Task: estimate the r2SCAN result for Pd3Au2 (P21/m).
Answer: E_f -0.05 eV per atom

Task: estimate the HSE06 result for magnesioferrite (MgFe2O4).
Answer: maximum local magnetic moment 4.07 μB and spontaneous magnetization 1.55 T
In the lab, MgFe2O4 (Fd-3m) shows an ordered moment of 3.89 μB (spinel, for Fe, Fe3+ on tetrahedral A site, 14 mol% Mg on A sites, neutron diffraction) and a saturation magnetisation of 0.138 T (spinel, 298 K).

Task: estimate the the study of adsorption in BEEF-vdW (on RPBE's structures) result for MnP-type PtGe(210) surface (Pnma) (slab: large).
Answer: σ(E_ads) of CO from the BEEF-vdW ensemble 0.14 eV

Q: What does r2SCAN give for NiAuIn2(02-21) surface (P-3m1) (spin polarization neglected)?
A: The E_surf is 1.00 J/m².